DFT results

We ran optB88-vdW//rev-vdW-DF2 on AlHF2 adsorbed on Pt(111) (remark: the same calculation in rev-vdW-DF2 missed its lab check on binding energies) and found that its harmonic free energy of adsorption at 10 Pa and 200 °C is 0.19 eV, its harmonic free energy of adsorption at 10 Pa and 300 °C is 0.42 eV and its harmonic free energy of adsorption at 10 Pa and 400 °C is 0.65 eV.
We ran optB88-vdW//rev-vdW-DF2 on the surface reaction Rh(CH2CHCH2)3* + O* ⟶ Rh(CH2CHCH2)2(CH2CHCH)* + OH* on the Rh(100) slab (remark: this method puts whole depositions too far uphill; a bond is so stretched that an adsorbate may be little more than its pieces) and found that its surface reaction energy ΔE, each adsorbate in its own cell is -0.50 eV.